Computed values

Within r2SCAN, Y4PoTe3 (Pm-3m) is found to have a bulk modulus of 64 GPa. Within HSE06, the (10-10) surface of Ti2Ge (P-62m) (11.9 Å film) (remark: doubtful: it includes the strain energy of another functional's geometry) is found to have a surface energy of 2.38 J/m2. Within HSE06, ordered Ag₂Cu₂TiSe₀.₅S₃.₅ (#5) (close dopant pair) is found to have a calculated widest gap near the Fermi level of 2.471 eV, a calculated gap between filled and empty levels of 2.471 eV and an interaction energy of the pair (negative for attraction) of -0.003 eV. Within PBEsol, a Zr substitutional on Hf (site 1 of 3) in C₂HfTa (#156) (site fraction 1/9) (remark: doubtful) is found to have a substitution energy of 0.24 eV. Within PBEsol, AuRbSe₃U (#63) is found to have a lattice constant a of 4.113 Å, a lattice constant b of 15.16 Å, a lattice constant c of 10.53 Å, a density of 7.666 g/cm³, a mean distance to the nearest neighbour of 2.756 Å and a shortest distance between two atoms of 2.543 Å. Within HSE06+D3(BJ), HfZr3S6Se2 (P2/m) is found to have a calculated widest gap near the Fermi level of 1.243 eV and a calculated gap between filled and empty levels of 1.243 eV. Within PBEsol, a B substitutional on C in C₃N₄OZr₈ (#166) (site fraction 1/6) is found to have a substitution energy of 0.84 eV. Within HSE06+D3(BJ), Al substituting for Pt in SnPtS3Se (Cm) (1 in 6) is found to have a calculated widest gap near the Fermi level of 1.268 eV and a calculated gap between filled and empty levels of 0.000 eV. Within N12, IrRuPtNiSi4 (Ima2) is found to have a formation energy of -0.74 eV/atom. An Au substitutional on Bi in bismuth orthosilicate (#220) (site fraction 1/8) was studied in HSE06, where its substitution energy equals 5.34 eV. A neutral In vacancy in Au₃In₄ (#220) (cell size N_atoms = 28) was studied in r2SCAN, where its mean outward shift of the defect site's first shell of neighbours equals -0.037 Å and its largest shift of a host atom equals 0.490 Å. Within r2SCAN, a neutral Ge interstitial in GeSi7 (P-4m2) (64-atom cell, Ge-rich) (remark: doubtful) is found to have a formation energy of 4.35 eV. an AsPd₂Se(001) slab (#14) (5.7 Å thick) was studied in PBEsol, where its surface energy equals 0.87 J/m2. Ge₄SiSn (#119) was studied in PBEsol, where its formation energy equals 0.05 eV/atom. Within r2SCAN, a GaMg₂(10-10) slab (#189) (4.7 Å thick) is found to have a mean distance to the nearest neighbour of 2.836 Å, a distance between the film's outermost nuclei of 3.400 Å and a shortest distance between two atoms of 2.751 Å. Within HSE06, a Pb substitutional on Tl in Cs₂Se₄TlV (#121) (site fraction 1/4) (remark: doubtful) is found to have a calculated widest gap near the Fermi level of 1.020 eV.